crystal & symmetry & functional & reflectance (λ = 450 nm) [%] & reflectance (λ = 550 nm) [%] & reflectance (λ = 633 nm) [%] & reflectance (λ = 650 nm) [%] \\
\hline
cubic HfPtCuGa & No. 216 & r²SCAN & 43 & 47 & 64 & 64 \\
cubic Ag9In4 & No. 215 & r²SCAN & 73 & 78 & 79 & 80 \\